crystal & case & theory & remark & energy change from the bare film (per cell, taking up H2O, negative if favorable) [eV] \\
\hline
Pca2_1 ZrO₂ (011) slab in vacuum (12 cation layers) & polar axis c, with 3 H2O taken up on each face and 1 × (H⁺ taken off on the positive face and H⁺ added on the negative face) per 38 Å² cell & PBEsol on r2SCAN+rVV10 geometries & not checked against measurements; the bare film is only metastable & -9.622 \\